Calculated properties

When MAX-phase V2GeC is calculated with DFT (r2SCAN), the V/N is 11.7 A^3/atom.

We ran DFT (r2SCAN) on SrSc8In23 in P4/mmm and found that its bulk modulus is 60 GPa.

When the (100) surface of Ba4Bi2O in I4/mmm (atoms: as cut) is calculated with r2SCAN+rVV10, the ionization energy (IE) calculated with a semilocal XC functional is 3.34 eV and the electron affinity χ from a semilocal functional is 2.49 eV.

We ran r2SCAN+rVV10 on a (0001)-oriented surface of SnAs3 in R-3m and found that its surface energy γ is 0.35 J/m².

We ran a hydrogen-like model (on r2SCAN's band mass) on an interstitial lithium atom in zinc-blende ZnSe in F-43m (remark: a hydrogen-like estimate) and found that its donor level below the CBM is 0.02 eV and its deepest defect energy level (above the VBM or below the CBM, whichever is closer) is 0.02 eV.

We ran DFT (r2SCAN) on Al2AsSe in P4/mmm and found that its theoretical density is 4.56 g/cm^3, its energy above the convex hull of competing phases is 302 meV/atom, its E_coh is 3.58 eV atom⁻¹ and its electronic DOS g(E_F) is 0.20 per eV per atom.

We ran hybrid DFT (HSE06) on NbSb7F40 in P-1 and found that its calculated bandgap is 6.05 eV.

We ran DFT (r2SCAN) on RbNaSe2O7 in P-1 and found that its net spin moment is 0.00 μB per atom.

When a (010)-oriented surface of HfTi2C3 in Immm is calculated with the study of adsorption in HSE06+D4 (starting from r2SCAN's structures), the ΔE_H* (HSE06+D4) is -0.94 eV, the ΔE_N* (HSE06+D4) is -0.40 eV and the ΔE_H* − ΔE_N* at the HSE06-D4 level is -0.54 eV.

When the (011) surface of ZrTiIr in Imma is calculated with DFT (r2SCAN), the surface energy γ is 2.43 J/m².

We ran DFT (r2SCAN) on Ge2Te3 in C2/m and found that its V/N is 38.2 A^3/atom.

When an interstitial selenium atom in Y2Zr2N3 in C2/m is calculated with DFT (r2SCAN), the binding energy of a single interstitial Se atom is 1.09 eV, the relaxation volume Ω_rel of an interstitial selenium atom is 14.0 Å³ and the difference in total cell magnetic moment (with minus without one interstitial Se atom) is 0.00 Bohr magnetons.

We ran DFT (r2SCAN) on the (10-11) surface of LaPdPb in P-62m and found that its surface energy γ is 0.98 J/m².

We ran DFT (r2SCAN) on a (110)-oriented surface of La3AlO6 in Cmc21 (remark: on (110), O next to La, H to La and O) and found that its H2O dissociation barrier relative to the adsorbed molecule at the DFT level used is 0.10 eV.

When the (100) surface of Cd2ZnSe3 in Imm2 is calculated with r2SCAN+rVV10, the IP is 5.94 eV.

We ran DFT (r2SCAN) on Mg2FeNb2O8 in C2/c and found that its formation energy per atom is -2.71 eV atom⁻¹.